Computed values

PBE gives TaNb3CB3 (space group R3m) a DOS near E_F (about ±0.2 eV) of 0.288 states/eV per atom. LDA gives TaWCo6 (space group Fm-3m) (remark: doubtful: the average over energy may be far from the value at the Fermi level itself, and can even change the other way) a DOS near E_F (about ±0.2 eV) of 0.922 states/eV per atom. RPBE+U gives CuO (space group P42/mmc) a DOS near E_F (about ±0.2 eV) of 0.530 states/eV per atom and an avg. Fermi velocity v_F of 3.184 10⁵ m/s. PBEsol gives Ta3MoVC5 (space group R3m) a DOS near E_F (about ±0.2 eV) of 0.440 states/eV per atom. rSCAN gives cubic LaB6 (space group Pm-3m) a DOS near E_F (about ±0.2 eV) of 0.125 states/eV per atom. PBEsol gives tetragonal WSi2 (space group I4/mmm) (ε_biax = -1% in the (100) plane) a DOS near E_F (about ±0.2 eV) of 0.083 states/eV per atom, a strain energy of 4.858 meV per atom and a mean in-plane stress (negative in compression) of -5.668 GPa. AM05 gives cubic KLaPbNbO6 (space group F-43m) (P = 2.5 GPa) (remark: doubtful: the average over energy may be far from the value at the Fermi level itself, and can even change the other way) a DOS near E_F (about ±0.2 eV) of 0.200 states/eV per atom. r2SCAN gives trigonal NbWS2Se2 (space group P3m1) a DOS near E_F (about ±0.2 eV) of 0.444 states/eV per atom. LDA gives cubic Pt3Au (space group Pm-3m) a DOS near E_F (about ±0.2 eV) of 1.055 states/eV per atom and an avg. Fermi velocity v_F of 4.029 10⁵ m/s. PBE gives monoclinic Ta2Nb2AsBi3 (space group C2) a DOS near E_F (about ±0.2 eV) of 0.268 states/eV per atom. PBE predicts that orthorhombic WTiO4 (space group Cmmm) has a DOS near E_F (about ±0.2 eV) of 0.627 states/eV per atom. PBE gives trigonal TaNbWC3 (space group P3m1) (ε_biax = -0.5% in the (0001) plane) a DOS near E_F (about ±0.2 eV) of 0.411 states/eV per atom, a strain energy of 1.011 meV per atom and a mean in-plane stress (negative in compression) of -2.854 GPa. LDA gives CoB (space group Pnma) (-2.4% uniaxial strain along [100]) (remark: doubtful) a DOS near E_F (about ±0.2 eV) of 0.117 states/eV per atom. rSCAN predicts that orthorhombic Fe3Ni2 (space group Fmmm) (ε_biax = +1% in the (001) plane) has a DOS near E_F (about ±0.2 eV) of 0.750 states/eV per atom, a DOS spin polarization near E_F of -63.82 % and a largest local spin magnetic moment μ_spin of 2.774 μB. As measured, unstrained Fe0.6Ni0.4 (alloy, Fm-3m) has an ordered moment of 2.44 μB (polycrystal, for Fe, 298 K, disordered, neutron scattering). LAK predicts that Heusler TiCo2Sn (P = 4.5 GPa) (remark: doubtful) has a DOS near E_F (about ±0.2 eV) of 0.185 states/eV per atom. RPBE predicts that tetragonal LiLaZn4Ge4 (space group P4mm) (ε_[110] = -1.5%, uniaxial) has a DOS near E_F (about ±0.2 eV) of 0.183 states/eV per atom.